Calculated properties

## bare wurtzite ZnO(10-10), surface Zn atom (bonded to 3 O, and to Cl of the adsorbate; 0.2 Å below the adsorbate-free surface's top heavy atom; one of 2 alike) beside reacted BCl3 (split into BCl2 (on O and Zn) and Cl (on Zn)), coverage 0.75 per nm²
r2SCAN ΔSCF on r2SCAN+rVV10 geometries results
remark: its lab check passed, but had no case like this; other products may be lower
Zn 2p3/2 core-level shift with respect to the substrate line: 0.68 eV
initial-state contribution to the Zn 2p3/2 core-level shift relative to the substrate peak: 0.64 eV
relaxation contribution to the Zn 2p3/2 chemical shift with respect to the substrate peak: 0.04 eV